DFT results

r2SCAN gives LiSr4 (space group I4/mmm) a r2SCAN plasma frequency of 2.80 eV, an electrical resistivity of a square nanowire 8 nm wide at room temperature (r2SCAN) of 47.5 μΩ·cm, a phonon contribution to the resistivity at 77 K (Ziman formula, r2SCAN meta-GGA) of 4.90 μΩ·cm, a τ_Drude (300 K, r2SCAN) of 26.4 fs, a temperature coefficient of the phonon-limited resistivity at room temperature in r2SCAN of 0.347 % per K and a resistivity ratio of the least conductive to the most conductive direction at the r2SCAN level of 1.39.